Simulation summary

Within r2SCAN+rVV10, the reaction OH* + BuNH2 → C4H10N* + H2O (BuNH2 = butylamine) on methylated amorphous SiO2 with 2.8 Si-CH3/nm² and 1.4 OH/nm² (model of SiOCH) (lateral cell area: 1.45 nm²) (remark: one patch of a glass that a learned potential made; the slab may have a lower form) is found to have a d_TS(H–O) of the bond formed in the reaction of 1.19 Å, a d_TS(Si–N) of the bond formed in the reaction of 1.83 Å, a N–H separation at the saddle point for the bond that breaks of 1.32 Å, a Si–O separation at the saddle point for the bond that breaks of 1.98 Å, a lower bound on the saddle-point imaginary frequency of 1043 cm⁻¹ and a ΔZPE‡ relative to the separated reactants of -0.04 eV.
A Re interstitial defect (Re(i)) in cobalt disilicide (CoSi2) (#225) was studied in LAK + defect scattering theory (remark: not checked against measurements), where its residual resistivity per atomic percent in the dilute limit equals 17.2 μΩ cm per at.%.
the aqueous conversion of [MnCl3(H2O)2]⁻ (trigonal bipyramidal, sextet) to [MnCl3(H2O)]⁻ (tetrahedral, sextet) (any H2O consumed or released counted as liquid water) was studied in ωB97M-V/SMD//B3LYP-D4 with no outer waters (remark: not checked against measurements), where its standard Gibbs free energy change at 25 °C equals -3.2 kJ/mol.
the process e⁻ + Al(NH2)3 → Al(NH2)2 + NH2⁻ (dissociative attachment, gas phase) was studied in PBE0-D3(BJ)//ωB97X-D3(BJ) (remark: not checked against measurements), where its 0 K thermochemical threshold energy equals 3.84 eV.
Within PBE0-D3(BJ)/SMD//B3LYP-D4 with no outer waters, the reaction [Ru(H2O)6]³⁺ + NO3⁻ ⇌ [Ru(NO3)(H2O)5]²⁺ + H2O in aqueous solution (ligand, in any protonation state: nitrate) (remark: the same calculation in ωB97M-V/SMD missed its lab check; the method's mean absolute error on like measurements is 8.8 log units) is found to have a base-10 logarithm of the binding constant K at 25 °C of 6.7.
(Al, F) co-doped rutile TiO2 with 1 Al replacing Ti and 1 F replacing O in 8 formula units (energetically preferred among the configurations studied, no residual stress, space group No. 8 (Cm), a ≤ b (ideal rutile host axes), monodomain at 0 K with strain held fixed) was studied in DFT (LDA) (remark: the same calculation in r2SCAN+rVV10 missed its lab check; undoped rutile TiO2 comes out much too soft), where its smallest principal value of the zero-frequency dielectric tensor equals 69.2, its middle eigenvalue of the static dielectric tensor equals 94.0 and its largest eigenvalue of the static dielectric tensor equals 121.
Re-doped 2H-MoSe2 monolayer (free-standing) with Re replacing Mo and a neighbouring adsorbed H atom was studied in hybrid DFT (HSE06) (remark: the same atoms are lower as another defect; such sites, shapes and spins missed their lab check), where its net magnetic moment from spin at q = +1 equals 1 μB, its distance from Re to the nearest Se atom, charge state q = +1 equals 2.47 Å, its q_Bader(Re), charge state +1 equals 0.64 e, its distance from H to the nearest Se atom, charge state q = +1 equals 1.51 Å, its vertical height of H above the outermost atomic layer of the monolayer, charge state +1 equals 1.18 Å and its q_Bader(H), charge state +1 equals -0.06 e.
Within hybrid DFT (HSE06), Nb on Hf's site in monoclinic HfO2 (P21/c) (net spin 0 μB at charge +1 and 1 μB at charge 0) (remark: such barriers missed their lab check, and real ones can be far lower) is found to have an activation barrier for capture of an electron at charge +1, Marcus model of 0.29 eV.
Within hybrid DFT (HSE06), a substitutional Mg impurity at the Sn site (Mg(Sn)) in cassiterite (tin(IV) oxide) (charge 0, spin 1, about C2v symmetry, nucleus: Sn with 6 O at 2.01 to 2.08 Å, 4.68 Å from the atom with the most spin, mean of 2 alike) (remark: the isotropic part lacks core polarization) is found to have an a_iso(¹¹⁹Sn) of 7.96 MHz and an axial component b of the tin-119 hyperfine tensor (A∥ = A_iso + 2b) of 0.13 MHz.
The reaction SiH3(nBu) → SiH2(nBu)* + H* (SiH3(nBu) = butylsilane) on amorphous Al2O3 surface with an OH density of 7.2 nm⁻² (1.11 nm² supercell, gas pressure 10 Pa) was studied in transition-state theory on ωB97M-V//r2SCAN+rVV10 (remark: r2SCAN+rVV10 missed its lab check on sticking probabilities; includes a surface proton's move; one patch of a glass that a learned potential made; the slab has a lower form; with estimated vibrations), where its lg(k/s⁻¹) for the reaction starting from the adsorbed state, 250 °C equals 1.8.
Within r2SCAN ΔSCF on r2SCAN+rVV10 geometries, a surface Ir atom (bonded to 9 Ir, and to O of the adsorbate; 1.2 Å below the adsorbate-free surface's top heavy atom) beside intact adsorbed HCOOH on Ir(111), with a quarter layer of O in fcc hollows (2×2) (coverage 0.98 per nm²) is found to have a binding energy of the Ir 4f7/2 photoemission line (zero at the Fermi level, calibrated using one measured line) of 60.51 eV, an Ir 4f7/2 CLS relative to the substrate component of -0.30 eV, an Ir 4f7/2 initial-state shift vs. the substrate line of -0.34 eV and a screening component of the substrate-referenced iridium 4f7/2 binding-energy shift of 0.04 eV.
A surface Ni atom (bonded to 6 Al and 4 Ni, and to C of the adsorbate; level with the adsorbate-free surface's top heavy atom) beside intact adsorbed MgCp2 on bare NiAl(110) (coverage 1.08 per nm²) was studied in r2SCAN ΔSCF on r2SCAN+rVV10 geometries (remark: its lab check passed, but had no case like this; partly dissociated, with a bond stretched by over 18%), where its binding energy of the Ni 2p3/2 photoemission line (zero at the Fermi level, calibrated using one measured line) equals 852.75 eV, its Ni 2p3/2 CLS relative to the substrate component equals -0.12 eV, its Ni 2p3/2 initial-state shift vs. the substrate line equals -0.06 eV and its screening component of the substrate-referenced nickel 2p3/2 binding-energy shift equals -0.06 eV.
the reaction SiClI2(g) + e⁻ → SiClI⁺(g) + I(g) + 2e⁻ was studied in ωB97M-V//ωB97X-D3(BJ) (remark: not checked against measurements), where its 0 K thermochemical threshold energy equals 10.42 eV.
Within harmonic transition-state theory on RPBE//rev-vdW-DF2, the C2H5* → CH3* + CH2* step on the Si-terminated IrSi(011) surface, indexed with b < a < c is found to have a log10(k_1/s⁻¹), forward step, T = 200 °C of -9.5, a log10(k_1/s⁻¹), forward step, T = 300 °C of -5.6, a log10(k_1/s⁻¹), forward step, T = 400 °C of -2.9 and a log10 of the backward rate constant in site⁻¹ s⁻¹ at 300 °C and unit coverages of -3.9.
One Xe atom in amorphous SiOCN with 11% H (modelled as Si40O40N18C10H14) (at one cell's lowest site, centred 3.18 Å from the nearest atom of the undisturbed glass, closest contact Xe to H 3.20 Å, at rest) was studied in r2SCAN+rVV10 (remark: the glass is a bond-switching model), where its highest harmonic frequency of the guest (host atoms fixed) equals 40 cm⁻¹, its 2nd highest harmonic frequency of the guest (host atoms fixed) equals 30 cm⁻¹ and its ω_harm of the guest (3rd highest mode, fixed host) equals 20 cm⁻¹.
the reaction CCN* → C2* + N* on Al-terminated Al3Ta(110) was studied in RPBE//rev-vdW-DF2 (remark: not checked against measurements), where its Δ_rE for separately adsorbed species equals 0.57 eV.
gaseous Co(SiH3)(CO)3 (name: tricarbonyl(silyl)cobalt) was studied in ωB97X-D3(BJ), where its widest angle at cobalt between Co–C and Co–Si bonds equals 154 deg.
TaCl2⁻ formation by electron attachment to gas-phase TaFCl2 with loss of a neutral fluorine atom was studied in B2GP-PLYP-D3(BJ)//ωB97X-D3(BJ) (remark: not checked against measurements; a ground state's spin is unsure), where its 0 K thermochemical threshold energy equals 4.87 eV.
the ligand exchange [WO2(OH)2(H2O)2] + C6H8O7 → [WO(C6H6O7)(OH)2] + 3 H2O in water (ligand, in any protonation state: citrate) was studied in r2SCAN-D4/SMD//B3LYP-D4 with no outer waters (remark: not checked against measurements, and ωB97M-V/SMD's mean absolute error on binding constants is 8.1 log units), where its log10(K_eq) at T = 25 °C equals 8.1.
Within DFT (LDA), a 4-layer stack of WSe2 in AbA CaC AcA CaC stacking (sites lettered from the bottom, anions in capitals) (remark: not checked against measurements) is found to have a lattice parameter fixed to that of the isolated monolayer of 3.252 Å, a ΔV (top vacuum − bottom vacuum) of 66.1 mV and an OOP 2D polarization (positive when pointing up) of 0.585 pC/m.
the isolated neutral Na–Lu diatomic system (lowest state found, φ defined by V(r) = (Z_1Z_2e²/4πε_0r)φ(r)) was studied in scalar-relativistic r2SCAN (remark: not checked against measurements), where its V(r)/[Z₁Z₂e²/(4πε₀r)] at a separation of 2 Å equals 0.000465, its V(r)/[Z₁Z₂e²/(4πε₀r)] at a separation of 2.2 Å equals 0.000275, its V(r)/[Z₁Z₂e²/(4πε₀r)] at a separation of 2.4 Å equals 0.000155, its V(r)/[Z₁Z₂e²/(4πε₀r)] at a separation of 2.6 Å equals 8.51e-05, its V(r)/[Z₁Z₂e²/(4πε₀r)] at a separation of 2.8 Å equals 5.44e-06 and its V(r)/[Z₁Z₂e²/(4πε₀r)] at a separation of 3 Å equals -5.28e-05.
Within r2SCAN with semicore states, an O atom (bonded to 1 In and 2 Zn at 1.82 to 2.14 Å) in underdense amorphous InGaZnO4 of density 5.53 g/cm³ (melt-quench model no. 2, without defects) (remark: such values missed their lab check; a learned potential made the glass) is found to have a ¹⁷O NMR quadrupolar coupling parameter C_Q of 4.49 MHz.
Within RPBE on r2SCAN+rVV10 geometries, single Ru atom on freestanding 1H-phase WSe2 monolayer with both Se atoms removed from each of two neighbouring columns (remark: not checked against measurements; assumes that the spin changes freely; leaving the opening costs more) is found to have a penetration barrier through the sheet from the landing site of 0.37 eV.
Within detailed balance with unit sticking on r2SCAN+rVV10//rev-vdW-DF2, SiF3I on the Ni/Si-terminated NiSi(010) surface (b < a < c setting) (remark: the same calculation in rev-vdW-DF2 missed its lab check on binding energies) is found to have a log10 of the thermal desorption rate constant k_des in s⁻¹ at 200 °C of 11.7, a log10 of the thermal desorption rate constant k_des in s⁻¹ at 300 °C of 12.4 and a log10 of the thermal desorption rate constant k_des in s⁻¹ at 400 °C of 12.8.